Relaxed structures from a DFT study of an O vacancy holding one H in amorphous In-Si oxide (In:Si = 5:1)

They can include metastable forms and reference structures, such as a clean host or a free molecule. Learned potentials proposed many of the starting structures, and made any amorphous part.

A periodic cell (HIn50O94Si10, charge +1), relaxed in r2SCAN:
155
Lattice="12.7055 0 0 0 12.7055 0 0 0 12.7055" pbc="T T T"
O 1.28 6.563 0.126
In 4.37 8.951 0.233
O 4.862 0.049 0.278
O 3.286 3.982 0.292
O 7.879 7.6 0.32
O 6.64 2.526 0.365
In 8.68 3.341 0.392
O 4.749 6.688 0.513
O 12.628 9.239 0.525
O 0.279 3.589 0.73
O 10.47 5.458 0.745
In 5.289 4.188 0.803
Si 11.843 0.124 0.866
In 11.925 7.074 0.869
O 0.314 11.797 1.324
In 1.811 4.856 1.429
O 2.998 10.346 1.38
In 2.965 12.562 1.432
O 7.167 4.938 1.532
O 7.964 0.232 1.688
O 10.193 10.368 1.809
In 6.595 6.983 1.863
In 6.172 1.223 2.096
O 9.646 3.149 2.188
O 5.157 8.676 2.173
O 11.272 0.769 2.26
In 11.442 4.211 2.405
O 0.184 5.818 2.37
In 12.22 10.181 2.507
O 5.202 3.113 2.623
O 1.884 1.252 2.677
O 11.302 8.103 2.744
O 4.42 0.427 2.924
In 9.296 1.247 2.963
In 3.191 9.18 3.138
O 2.813 4.449 3.257
In 9.443 9.181 3.305
O 7.695 8.073 3.374
In 3.404 2.446 3.518
O 1.155 9.242 3.479
In 7.032 4.254 3.578
O 7.46 2.175 3.712
O 5.726 6.04 3.804
In 6.195 9.565 3.789
In 0.139 1.02 3.854
O 7.813 10.76 3.945
O 12.356 3.047 3.998
In 12.663 7.114 4.037
O 12.295 11.645 4.225
O 4.386 10.416 4.327
O 8.561 5.654 4.404
O 11.257 5.479 4.513
In 3.52 5.839 4.624
O 9.21 0.083 4.672
O 3.516 7.873 4.729
In 4.287 12.403 4.962
O 10.167 9.827 5.119
Si 7.884 11.917 5.061
O 6.455 12.702 5.059
O 1.365 6.02 5.231
In 7.094 6.96 5.225
In 0.971 10.373 5.339
O 2.276 12.091 5.309
O 4.282 1.86 5.404
Si 9.867 5.452 5.381
O 12.548 8.464 5.635
In 6.496 2.012 5.73
O 6.614 4.053 5.651
O 6.19 8.759 5.739
In 0.146 4.208 5.846
In 10.787 11.768 5.827
O 9.759 4.046 6.119
O 11.33 1.047 6.153
O 1.488 2.558 6.193
In 4.25 9.233 6.31
O 9.871 6.73 6.43
O 3.883 5.03 6.555
O 8.189 11.55 6.643
In 10.796 8.746 6.802
O 2.247 9.477 6.869
In 1.011 7.335 7.025
O 4.502 11.432 6.984
O 0.386 11.751 7.041
O 8.058 1.409 7.158
In 10.042 2.376 7.199
In 3.297 2.633 7.219
O 7.174 6.697 7.328
In 0.294 1.227 7.548
O 0.016 5.564 7.531
In 2.491 11.668 7.493
In 6.352 4.69 7.575
O 5.422 2.698 7.705
O 10.66 10.755 7.667
O 11.992 3.058 7.815
Si 7.891 12.644 7.906
Si 3.577 5.577 8.086
O 2.733 6.96 8.179
O 12.572 8.706 8.242
O 2.403 0.951 8.37
In 9.088 6.468 8.473
O 4.606 9.135 8.487
H 5.793 2.392 8.559
O 8.156 4.581 8.633
O 9.811 8.418 8.641
O 5.046 5.88 8.746
In 5.79 11.257 8.704
O 2.994 4.194 8.761
In 6.194 7.777 8.91
In 12.434 10.958 8.893
O 8.969 12.446 9.1
O 9.7 2.667 9.292
In 12.199 4.533 9.311
O 12.163 0.36 9.38
In 2.678 8.917 9.44
O 7.168 9.69 9.414
In 9.298 10.359 9.354
O 1.85 10.908 9.435
O 7.077 2.59 9.781
Si 8.399 3.494 9.823
O 10.727 5.975 9.809
In 11.603 7.946 9.937
O 7.978 7.122 10.24
O 1.015 7.699 10.411
O 11.296 10.082 10.42
O 4.562 11.784 10.44
In 2.687 0.497 10.466
In 10.777 1.321 10.549
O 4.168 2.024 10.521
O 1.108 5.025 10.664
In 3.087 3.806 10.877
O 11.844 3.156 10.964
O 3.241 6.3 11.02
O 5.432 7.726 10.997
Si 1.608 6.451 11.246
In 6.023 1.776 11.265
O 1.627 2.322 11.296
O 8.63 4.293 11.252
O 5.352 4.852 11.428
O 6.84 12.535 11.383
In 7.357 8.866 11.461
O 2.92 9.163 11.531
Si 4.787 6.352 11.598
O 8.802 10.419 11.601
Si 5.452 11.768 11.82
In 9.229 6.297 11.853
O 10.73 7.811 11.934
O 9.254 1.589 11.956
Si 0.249 2.696 12.073
O 2.169 12.268 12.199
O 5.865 10.272 12.323
O 12.345 1.249 12.531
In 10.679 9.9 12.472
In 1.489 10.345 12.477
In 8.628 12.37 12.519
O 10.768 12.077 12.591

A periodic cell (HIn50O94Si10, charge +1), relaxed in HSE06:
155
Lattice="12.7055 0 0 0 12.7055 0 0 0 12.7055" pbc="T T T"
O 1.271 6.554 0.123
O 4.872 0.033 0.265
O 3.296 4.046 0.292
O 7.857 7.62 0.338
In 4.376 8.98 0.266
O 6.646 2.535 0.359
In 8.695 3.249 0.351
O 4.751 6.788 0.484
O 12.64 9.266 0.513
O 0.279 3.579 0.74
In 5.299 4.191 0.792
O 10.489 5.506 0.778
Si 11.838 0.12 0.853
In 11.945 7.09 0.872
O 0.312 11.814 1.33
In 1.801 4.849 1.438
O 3.011 10.357 1.392
In 3.004 12.562 1.423
O 7.102 4.979 1.574
O 7.98 0.282 1.659
O 10.206 10.338 1.799
In 6.581 7.011 1.884
In 6.188 1.238 2.112
O 9.662 3.141 2.135
O 11.26 0.773 2.237
O 5.162 8.698 2.204
In 11.426 4.237 2.415
O 0.186 5.818 2.373
In 12.225 10.192 2.498
O 5.194 3.105 2.602
O 1.924 1.243 2.669
O 11.326 8.114 2.74
O 4.446 0.423 2.919
In 9.293 1.27 2.96
In 3.19 9.208 3.161
O 2.818 4.439 3.257
In 9.448 9.181 3.299
O 7.703 8.077 3.398
In 3.423 2.445 3.515
O 1.164 9.318 3.48
In 6.984 4.273 3.598
O 7.458 2.204 3.708
In 0.148 1.015 3.768
In 6.2 9.558 3.823
O 5.706 6.05 3.85
O 7.796 10.776 3.926
O 12.354 3.028 3.992
In 12.62 7.093 4.046
O 12.289 11.683 4.23
O 4.399 10.419 4.343
O 8.529 5.644 4.444
O 11.217 5.46 4.484
O 9.204 0.091 4.642
In 3.488 5.844 4.625
O 3.5 7.872 4.715
Si 7.879 11.933 5.037
In 4.284 12.402 4.968
O 6.453 0.013 5.052
O 10.172 9.825 5.104
O 1.336 6.016 5.2
In 7.08 6.959 5.245
In 0.966 10.398 5.338
O 2.292 12.086 5.325
O 4.275 1.857 5.403
Si 9.853 5.436 5.393
O 12.549 8.456 5.622
In 6.49 2.01 5.738
O 6.591 4.041 5.676
In 0.169 4.185 5.837
O 6.162 8.739 5.754
In 10.766 11.769 5.82
O 9.759 4.025 6.117
O 11.265 1.02 6.244
O 1.468 2.542 6.237
In 4.225 9.234 6.306
O 9.895 6.705 6.444
O 3.797 4.998 6.537
O 8.195 11.552 6.607
In 10.8 8.741 6.788
O 2.233 9.482 6.832
In 1.003 7.325 7.012
O 4.492 11.425 6.994
O 0.399 11.757 7.05
O 8.03 1.398 7.165
In 10.023 2.38 7.227
In 3.282 2.628 7.225
O 7.194 6.694 7.346
O 0.073 5.519 7.502
In 2.489 11.656 7.505
In 0.27 1.213 7.562
In 6.379 4.677 7.599
O 10.674 10.737 7.645
O 5.401 2.704 7.715
O 11.976 3.038 7.856
Si 7.878 12.619 7.884
Si 3.557 5.562 8.066
O 2.72 6.947 8.167
O 12.553 8.668 8.225
O 2.409 0.936 8.397
In 9.106 6.474 8.497
O 4.588 9.117 8.474
H 5.749 2.394 8.569
O 9.806 8.423 8.618
O 8.171 4.592 8.657
O 5.041 5.876 8.68
In 5.791 11.241 8.687
O 3.01 4.185 8.778
In 6.186 7.78 8.881
In 12.433 10.937 8.877
O 8.953 12.406 9.069
O 9.674 2.648 9.308
In 12.233 4.539 9.293
In 9.299 10.345 9.335
O 12.164 0.336 9.39
O 7.164 9.667 9.401
O 1.836 10.849 9.413
In 2.692 8.898 9.466
O 7.06 2.642 9.816
Si 8.403 3.507 9.847
O 10.78 5.981 9.757
In 11.602 7.942 9.931
O 8.042 7.12 10.283
O 1.02 7.705 10.417
O 11.283 10.068 10.397
O 4.583 11.797 10.422
In 2.705 0.528 10.484
In 10.808 1.337 10.533
O 4.175 2.04 10.578
O 1.126 5.031 10.658
In 3.088 3.822 10.891
O 5.46 7.713 10.932
O 11.865 3.16 10.961
O 3.243 6.329 11.016
Si 1.611 6.457 11.248
In 6.035 1.756 11.268
O 1.641 2.332 11.326
O 8.668 4.293 11.279
In 7.361 8.85 11.445
O 6.85 12.531 11.39
O 5.351 4.891 11.45
Si 4.786 6.389 11.591
O 2.939 9.174 11.551
O 8.804 10.403 11.599
Si 5.461 11.761 11.805
O 9.271 1.545 11.922
In 9.219 6.316 11.926
O 10.749 7.806 11.936
Si 0.252 2.697 12.08
O 2.19 12.266 12.197
O 5.864 10.262 12.3
O 12.334 1.249 12.519
In 10.688 9.891 12.454
In 1.512 10.351 12.486
In 8.639 12.343 12.513
O 10.77 12.057 12.595

A periodic cell (HIn50O94Si10, charge +1), relaxed in r2SCAN:
155
Lattice="12.7055 0 0 0 12.7055 0 0 0 12.7055" pbc="T T T"
O 6.565 2.309 0.002
In 8.718 12.304 0.008
O 1.432 6.661 0.11
O 3.325 3.997 0.228
In 8.518 3.13 0.268
In 4.353 8.908 0.312
O 4.782 6.751 0.42
O 7.926 7.479 0.364
O 12.7 9.373 0.457
O 4.85 12.484 0.49
In 5.354 3.951 0.588
O 0.317 3.654 0.675
O 10.658 5.639 0.745
In 12.098 7.205 0.828
Si 11.87 0.197 0.868
O 2.938 10.268 1.336
O 7.114 4.812 1.426
In 1.873 4.877 1.377
O 0.369 11.926 1.363
In 2.791 12.479 1.456
O 7.952 0.353 1.781
In 5.991 0.991 1.824
O 10.146 10.471 1.783
In 6.58 6.89 1.869
O 9.591 3.215 2.025
O 11.19 0.824 2.222
In 11.386 4.372 2.298
O 0.322 5.923 2.306
O 5.062 8.547 2.288
O 5.296 2.889 2.473
In 12.252 10.306 2.484
O 1.828 1.315 2.62
O 11.381 8.283 2.661
O 4.269 0.314 2.948
In 9.234 1.442 3.052
O 2.892 4.394 3.165
In 3.154 9.159 3.152
In 9.4 9.193 3.239
O 7.716 8.016 3.319
In 3.443 2.39 3.419
In 6.991 4.203 3.502
O 1.157 9.424 3.531
O 5.675 5.908 3.715
In 0.089 1.201 3.769
O 12.256 3.19 3.874
In 12.68 7.174 3.939
In 6.178 9.322 3.932
O 7.63 2.372 4.071
O 11.08 5.754 4.104
O 7.66 10.705 4.08
O 12.411 11.802 4.154
O 4.357 10.339 4.376
O 8.484 5.557 4.491
O 9.11 0.06 4.626
In 3.371 5.786 4.591
O 3.294 7.821 4.776
O 6.389 0.134 5.019
O 10.184 9.914 5.046
In 4.266 12.351 4.998
Si 7.745 11.959 5.082
Si 9.931 5.561 5.231
O 1.225 5.938 5.156
O 4.185 1.824 5.305
In 0.93 10.393 5.449
In 6.851 6.481 5.468
In 10.791 11.902 5.526
O 12.633 8.412 5.59
O 2.195 12.105 5.706
In 6.378 2.142 5.835
In 0.008 4.202 5.802
O 6.02 8.363 5.793
O 10.357 4.147 5.921
O 6.557 4.305 5.878
O 11.373 1.117 6.133
O 1.388 2.606 6.11
O 9.988 6.781 6.343
In 4.163 9.143 6.315
O 3.643 4.949 6.484
In 10.893 8.809 6.657
O 7.997 11.621 6.688
O 12.062 10.952 6.888
O 4.702 11.234 6.892
In 0.988 7.238 6.977
O 2.225 9.572 7.032
O 8.221 1.499 7.101
In 3.277 2.667 7.11
In 10.039 2.559 7.187
In 0.274 1.366 7.54
O 0.042 5.507 7.528
O 7.289 6.605 7.532
O 5.321 2.573 7.642
In 2.744 11.709 7.692
Si 8.078 0.067 7.897
O 11.92 3.071 7.958
In 6.434 4.349 7.997
Si 3.547 5.521 8.016
O 2.728 6.935 8.1
O 12.536 8.637 8.209
O 2.191 1.063 8.334
In 9.209 6.591 8.416
O 9.774 8.689 8.391
O 8.63 4.535 8.477
O 4.568 9.043 8.501
O 5.035 5.827 8.609
O 6.729 0.092 8.809
O 2.971 4.179 8.77
O 9.335 12.263 8.806
In 6.203 7.733 8.856
In 12.465 10.932 8.919
In 5.534 11.029 8.861
H 3.919 12.384 8.954
O 12.216 0.29 9.295
O 9.64 2.403 9.337
In 12.281 4.586 9.346
In 2.631 8.822 9.377
O 7.087 9.69 9.473
In 9.13 10.32 9.517
O 1.758 10.822 9.507
O 7.08 3.111 9.767
Si 8.631 3.577 9.806
O 10.81 6.061 9.763
In 11.626 7.985 9.929
O 8.245 7.225 10.271
O 11.198 10.116 10.324
In 2.733 0.536 10.434
O 1.026 7.704 10.394
In 10.883 1.247 10.569
In 6.24 1.457 10.592
O 4.265 1.93 10.64
O 1.14 5.044 10.72
O 4.659 11.476 10.742
In 3.204 3.763 10.828
O 11.874 3.151 10.921
O 3.288 6.365 10.907
O 5.573 7.642 10.885
Si 1.679 6.477 11.229
O 1.669 2.345 11.258
O 8.915 4.29 11.257
O 5.329 4.853 11.324
Si 4.811 6.361 11.531
In 7.369 8.758 11.547
O 3.028 9.089 11.464
O 6.915 12.416 11.609
O 8.806 10.37 11.68
O 9.267 1.447 11.896
In 9.356 6.306 11.906
O 10.827 7.879 11.914
Si 0.298 2.75 12.035
Si 5.573 11.595 12.05
O 2.15 12.289 12.148
In 1.596 10.322 12.274
O 12.365 1.308 12.512
In 10.73 9.924 12.47
O 10.868 12.085 12.549
O 6.021 10.11 12.597

A periodic cell (HIn50O94Si10, charge +1), relaxed in HSE06:
155
Lattice="12.7055 0 0 0 12.7055 0 0 0 12.7055" pbc="T T T"
O 1.442 6.65 0.112
O 3.339 4.04 0.224
In 8.501 3.122 0.265
In 4.363 8.905 0.33
O 4.842 6.787 0.37
O 7.927 7.478 0.366
O 0.023 9.413 0.447
O 4.862 12.442 0.476
In 5.365 3.941 0.561
O 0.321 3.628 0.694
Si 11.843 0.197 0.838
O 10.688 5.647 0.773
In 12.133 7.211 0.85
O 2.948 10.258 1.326
O 7.14 4.787 1.358
In 1.867 4.861 1.377
O 0.352 11.978 1.383
In 2.821 12.459 1.439
O 7.949 0.355 1.756
In 5.986 0.969 1.778
O 10.201 10.461 1.784
In 6.611 6.897 1.868
O 9.55 3.22 2.04
O 11.151 0.849 2.17
In 11.371 4.36 2.311
O 0.335 5.915 2.322
O 5.056 8.539 2.3
O 5.313 2.861 2.422
In 12.284 10.326 2.473
O 1.888 1.328 2.565
O 11.43 8.294 2.662
O 4.292 0.289 2.937
In 9.2 1.435 3.049
O 2.902 4.385 3.159
In 3.16 9.174 3.157
In 9.424 9.234 3.24
O 7.757 8.074 3.264
In 3.492 2.384 3.39
In 7.093 4.218 3.426
O 1.198 9.571 3.545
In 0.108 1.192 3.606
O 5.819 5.884 3.65
O 12.239 3.146 3.871
In 6.196 9.292 3.942
In 12.599 7.129 3.963
O 7.634 2.409 4.094
O 11.028 5.72 4.081
O 7.635 10.711 4.127
O 12.398 11.879 4.157
O 4.375 10.324 4.387
O 9.101 0.066 4.626
O 8.479 5.543 4.569
In 3.192 5.769 4.617
O 3.235 7.792 4.736
O 6.388 0.161 5.042
O 10.219 9.939 5.034
In 4.276 12.344 4.998
Si 7.736 11.977 5.104
O 1.124 5.896 5.166
O 4.174 1.829 5.284
Si 9.937 5.55 5.268
In 6.798 6.405 5.516
In 0.936 10.425 5.455
In 10.799 11.926 5.53
O 12.656 8.406 5.575
O 5.93 8.285 5.749
O 2.229 12.103 5.718
In 6.356 2.17 5.828
In 12.689 4.144 5.851
O 10.382 4.141 5.961
O 6.539 4.308 5.981
O 1.364 2.591 6.169
O 11.293 1.081 6.286
In 4.129 9.145 6.29
O 10.065 6.767 6.363
O 3.583 4.925 6.463
In 10.911 8.823 6.64
O 7.994 11.647 6.705
O 12.076 10.949 6.886
O 4.698 11.232 6.898
In 0.942 7.217 6.996
O 2.221 9.592 7.022
O 8.194 1.522 7.139
In 3.251 2.645 7.108
In 10.026 2.546 7.22
O 7.348 6.754 7.515
In 0.247 1.36 7.584
O 5.276 2.529 7.638
O 0.116 5.45 7.554
In 2.739 11.691 7.7
Si 8.056 0.084 7.918
O 11.906 3.065 8.003
Si 3.534 5.516 7.987
In 6.378 4.275 8.066
O 2.719 6.931 8.066
O 12.518 8.604 8.203
O 9.769 8.738 8.339
O 2.161 1.04 8.353
In 9.213 6.641 8.435
O 5.044 5.837 8.513
O 4.534 9.054 8.482
O 8.52 4.62 8.553
O 6.699 0.097 8.816
O 3.01 4.179 8.776
In 6.164 7.776 8.778
In 5.536 11.024 8.844
O 9.288 12.27 8.848
In 12.442 10.933 8.922
H 3.862 12.343 8.994
O 12.182 0.28 9.323
O 9.633 2.489 9.355
In 12.296 4.591 9.361
In 2.625 8.813 9.375
O 7.077 9.686 9.455
In 9.118 10.309 9.513
O 1.716 10.774 9.512
O 10.846 6.071 9.719
O 7.07 3.085 9.804
Si 8.598 3.627 9.841
In 11.636 7.98 9.943
O 8.412 7.306 10.334
O 11.191 10.088 10.312
In 2.712 0.552 10.437
O 1.038 7.698 10.398
In 10.87 1.295 10.555
In 6.213 1.429 10.595
O 4.25 1.923 10.653
O 1.176 5.042 10.723
O 4.688 11.47 10.719
In 3.202 3.763 10.833
O 5.652 7.577 10.804
O 11.885 3.171 10.934
O 3.307 6.402 10.895
Si 1.703 6.478 11.233
O 1.671 2.348 11.275
O 8.888 4.321 11.294
O 5.303 4.839 11.296
Si 4.836 6.363 11.495
In 7.384 8.737 11.53
O 3.065 9.086 11.457
O 6.921 12.408 11.612
O 8.816 10.363 11.681
O 9.284 1.457 11.904
O 10.892 7.87 11.946
Si 0.298 2.745 12.043
In 9.382 6.326 11.963
Si 5.588 11.566 12.029
O 2.163 12.274 12.141
In 1.629 10.308 12.243
O 12.348 1.303 12.483
In 10.743 9.916 12.462
O 10.857 12.07 12.534
O 6.024 10.078 12.565
O 6.558 2.291 12.687
In 8.725 12.31 12.686

A periodic cell (HIn50O94Si10, charge +1), relaxed in r2SCAN:
155
Lattice="12.7055 0 0 0 12.7055 0 0 0 12.7055" pbc="T T T"
O 3.349 4.016 0.237
O 1.518 6.641 0.224
O 6.686 2.388 0.252
O 4.844 6.876 0.336
In 4.405 8.984 0.31
In 8.588 3.187 0.364
O 7.936 7.691 0.416
O 4.864 12.559 0.427
In 5.398 3.98 0.539
O 12.656 9.335 0.526
Si 11.804 0.148 0.835
O 0.308 3.631 0.758
O 10.625 5.602 0.806
In 12.096 7.168 0.854
In 1.882 4.856 1.429
O 2.965 10.259 1.376
O 0.283 11.898 1.428
In 2.922 12.496 1.417
O 7.082 4.957 1.454
O 7.952 0.207 1.706
O 10.132 10.409 1.73
In 6.071 1.085 1.824
In 6.579 6.971 1.852
O 11.163 0.829 2.179
O 9.59 3.242 2.158
O 5.111 8.582 2.298
In 11.403 4.343 2.373
O 0.292 5.894 2.359
O 1.922 1.336 2.494
O 5.253 3.007 2.487
In 12.15 10.252 2.499
O 11.331 8.212 2.675
O 4.383 0.364 2.914
In 9.201 1.358 2.962
In 9.343 9.146 3.14
In 3.175 9.166 3.186
O 2.797 4.372 3.255
In 3.484 2.401 3.423
O 7.712 7.925 3.421
In 0.163 1.098 3.53
In 6.93 4.19 3.458
O 1.113 9.344 3.508
O 12.27 3.052 3.936
O 5.619 5.888 3.857
O 7.518 2.295 3.952
In 12.649 7.215 3.985
In 6.212 9.238 4.04
O 7.683 10.648 4.104
O 11.094 5.701 4.171
O 12.293 11.819 4.213
O 4.456 10.299 4.41
O 9.227 0.015 4.543
O 8.447 5.452 4.477
In 3.409 5.791 4.609
O 3.338 7.828 4.777
O 10.221 9.858 4.895
In 4.384 12.358 4.922
Si 7.858 11.949 5.026
O 6.479 0.09 5.068
Si 9.885 5.489 5.228
O 1.202 5.989 5.176
O 4.235 1.869 5.325
In 0.958 10.476 5.319
O 2.347 12.101 5.261
In 6.872 6.407 5.547
O 12.496 8.492 5.703
In 10.81 11.757 5.727
In 6.408 2.121 5.838
In 0.018 4.173 5.798
O 10.337 4.078 5.915
O 6.592 4.237 6.007
O 6.036 8.325 5.965
O 1.293 2.527 6.249
O 9.839 6.692 6.35
In 4.143 9.203 6.331
O 3.557 4.889 6.499
In 10.598 8.714 6.575
O 8.241 11.701 6.63
O 2.192 9.654 6.842
O 4.568 11.415 6.94
O 10.339 0.706 7.038
In 0.917 7.25 6.975
O 0.284 11.957 6.959
In 3.238 2.668 7.105
O 7.999 1.601 7.286
In 9.847 2.843 7.445
In 2.536 11.787 7.417
O 0.021 5.466 7.524
O 10.703 10.654 7.538
Si 8.841 0.213 7.598
O 7.283 6.516 7.638
In 0.259 1.283 7.716
O 5.282 2.512 7.735
O 11.864 2.993 8.008
Si 3.461 5.516 8.02
In 6.387 4.372 8.092
O 2.659 6.935 8.081
O 2.361 1.011 8.327
O 0.291 8.759 8.435
O 9.969 8.396 8.537
O 4.452 9.166 8.482
O 8.619 4.42 8.576
O 4.957 5.852 8.566
In 9.191 6.473 8.592
In 6.062 7.831 8.669
In 5.788 11.235 8.704
O 2.922 4.172 8.799
In 12.453 10.968 8.805
O 8.905 12.353 9.099
O 7.17 9.658 9.235
In 2.415 8.926 9.277
In 9.296 10.302 9.29
In 12.351 4.555 9.385
O 1.875 11.077 9.377
O 12.35 0.321 9.549
In 5.869 1.271 9.473
O 9.551 2.358 9.523
O 6.933 3.059 9.836
O 10.92 6.018 9.786
In 11.699 7.98 9.94
Si 8.488 3.492 9.967
O 11.295 10.1 10.333
In 2.447 0.509 10.44
O 8.303 7.158 10.401
O 4.138 1.794 10.531
In 10.899 1.251 10.676
O 1.038 7.822 10.678
O 4.458 11.463 10.671
In 3.241 3.693 10.847
O 1.191 5.095 10.765
O 5.634 7.669 10.753
O 3.3 6.537 10.906
H 3.864 10.624 10.899
O 11.869 3.188 10.993
O 1.635 2.365 11.305
O 8.78 4.327 11.332
O 5.28 4.901 11.281
Si 1.722 6.511 11.325
O 6.79 12.525 11.319
In 7.393 8.805 11.415
O 3.144 9.434 11.361
Si 4.834 6.442 11.453
O 8.797 10.412 11.511
O 10.852 7.854 11.946
Si 5.538 11.735 11.925
In 9.32 6.353 12.049
O 9.391 1.521 12.079
Si 0.274 2.751 12.106
O 2.102 12.23 12.201
In 10.671 9.919 12.407
O 5.977 10.213 12.401
In 1.527 10.272 12.395
O 12.384 1.283 12.546
O 10.819 12.072 12.497
In 8.562 12.374 12.465

A periodic cell (HIn50O94Si10, charge +1), relaxed in HSE06:
155
Lattice="12.7055 0 0 0 12.7055 0 0 0 12.7055" pbc="T T T"
O 6.666 2.433 0.239
O 3.343 4.049 0.24
O 1.499 6.618 0.219
In 8.598 3.105 0.309
O 4.869 6.922 0.306
In 4.406 9 0.33
O 7.972 7.696 0.373
O 4.852 12.519 0.417
O 12.685 9.371 0.511
In 5.383 4.013 0.554
Si 11.774 0.158 0.841
O 0.299 3.616 0.765
O 10.649 5.63 0.803
In 12.121 7.18 0.86
In 1.862 4.839 1.441
O 2.967 10.251 1.388
In 2.913 12.481 1.433
O 6.989 5.02 1.506
O 0.263 11.951 1.466
O 7.943 0.276 1.68
In 6.034 1.075 1.749
O 10.165 10.385 1.721
In 6.612 7.036 1.791
O 9.573 3.244 2.1
O 11.118 0.853 2.167
O 5.109 8.57 2.312
In 11.37 4.362 2.37
O 0.282 5.888 2.364
O 1.935 1.314 2.531
O 5.256 2.97 2.472
In 12.185 10.261 2.484
O 11.38 8.228 2.669
O 4.388 0.346 2.903
In 9.158 1.404 2.982
In 9.368 9.153 3.129
O 2.807 4.358 3.247
In 3.176 9.173 3.208
O 7.724 7.965 3.345
In 3.498 2.39 3.43
In 0.129 1.116 3.476
In 6.886 4.219 3.462
O 1.136 9.447 3.532
O 12.257 3.061 3.925
O 7.556 2.385 4.023
O 5.558 5.83 3.981
In 12.602 7.175 4.001
O 11.011 5.717 4.127
In 6.222 9.21 4.056
O 7.648 10.659 4.107
O 12.289 11.867 4.237
O 4.47 10.287 4.424
O 9.204 0.018 4.519
O 8.394 5.471 4.538
In 3.392 5.774 4.619
O 3.308 7.812 4.766
O 10.204 9.852 4.891
In 4.407 12.352 4.927
Si 7.838 11.961 5.013
O 6.477 0.125 5.063
Si 9.855 5.497 5.239
O 1.167 5.957 5.165
O 4.25 1.88 5.327
In 0.983 10.549 5.325
O 2.401 12.13 5.324
In 6.806 6.348 5.631
O 12.493 8.454 5.695
In 10.784 11.754 5.701
In 0.03 4.144 5.799
In 6.411 2.143 5.863
O 10.343 4.091 5.917
O 6.011 8.295 5.957
O 6.596 4.229 6.116
O 1.296 2.521 6.287
In 4.125 9.192 6.325
O 9.858 6.693 6.363
O 3.511 4.86 6.502
In 10.612 8.715 6.564
O 8.225 11.712 6.612
O 2.188 9.682 6.821
O 10.328 0.702 7.004
In 0.89 7.213 6.97
O 4.604 11.391 6.97
O 0.32 11.959 6.979
In 3.24 2.653 7.111
O 8.01 1.609 7.282
In 9.851 2.844 7.435
O 0.032 5.419 7.514
O 10.723 10.654 7.507
In 2.575 11.768 7.457
Si 8.842 0.217 7.576
In 0.28 1.268 7.728
O 7.279 6.542 7.686
O 5.263 2.5 7.761
O 11.855 2.958 8.032
Si 3.437 5.492 8.017
O 2.615 6.894 8.077
In 6.363 4.364 8.161
O 2.372 0.989 8.361
O 0.298 8.732 8.426
O 4.935 5.849 8.535
O 9.977 8.41 8.519
O 4.392 9.098 8.454
O 8.631 4.437 8.584
In 9.197 6.489 8.591
In 6.031 7.855 8.645
In 5.877 11.314 8.683
O 2.936 4.149 8.816
In 12.464 10.957 8.787
O 8.904 12.332 9.063
O 7.159 9.678 9.21
In 2.404 8.901 9.268
In 9.312 10.298 9.272
In 12.352 4.55 9.375
O 1.867 11.041 9.391
O 12.334 0.307 9.537
In 5.848 1.297 9.489
O 9.547 2.362 9.509
O 6.946 3.071 9.841
O 10.946 6.031 9.753
In 11.708 7.983 9.931
Si 8.504 3.506 9.957
O 11.299 10.096 10.308
O 8.374 7.176 10.412
In 2.457 0.522 10.469
In 10.912 1.269 10.64
O 4.135 1.804 10.563
O 1.2 5.097 10.747
O 5.676 7.639 10.715
O 1.045 7.821 10.679
O 4.495 11.44 10.657
In 3.228 3.697 10.864
O 3.301 6.552 10.912
H 3.907 10.611 10.872
O 11.88 3.191 10.987
O 1.632 2.358 11.33
O 8.8 4.315 11.337
O 5.265 4.909 11.289
Si 1.724 6.508 11.322
Si 4.839 6.455 11.436
In 7.41 8.795 11.385
O 3.168 9.42 11.369
O 6.81 12.506 11.366
O 8.817 10.395 11.498
O 10.901 7.858 11.947
Si 5.553 11.703 11.924
O 9.396 1.471 12.027
In 9.363 6.36 12.044
Si 0.264 2.745 12.112
O 2.105 12.224 12.213
In 10.695 9.913 12.39
O 5.989 10.184 12.4
In 1.565 10.26 12.368
O 12.352 1.284 12.538
O 10.813 12.051 12.515
In 8.583 12.34 12.474
